First-principles data

C3H5BrCuN3S in P2_1/c, No. 14 / r2SCAN+rVV10 / ΔEf: -0.12 eV atom⁻¹
MgCoZn12 in C2/m / r²SCAN / ΔEf: -0.04 eV atom⁻¹
AgMgAs in F-43m, No. 216 / r²SCAN / ΔEf: -0.39 eV atom⁻¹
InZn6Y2 in P-3m1, No. 164 / r²SCAN / ΔEf: -0.35 eV atom⁻¹
Tl3AuO6 in P-1 / r²SCAN / ΔEf: -0.62 eV atom⁻¹
NpU2Na3S6 in C2/m, No. 12 / r²SCAN / ΔEf: -1.81 eV atom⁻¹
GaPt2Ti2Sb in I-42d, No. 122 / r²SCAN / ΔEf: -0.96 eV atom⁻¹
LaRbTe2O8 in C2/c, No. 15 / r²SCAN / ΔEf: -1.85 eV atom⁻¹
Na3SiH7 in C2/m, No. 12 / r²SCAN / ΔEf: -0.15 eV atom⁻¹
Al2PtRu in P4/mmm, No. 123 / r²SCAN / ΔEf: -0.98 eV atom⁻¹
Cu2BiCl6 in C2, No. 5 / r2SCAN+U+rVV10 / ΔEf: -0.86 eV atom⁻¹
Cr2YCaO8 in F222, No. 22 / r2SCAN+U / ΔEf: -2.60 eV atom⁻¹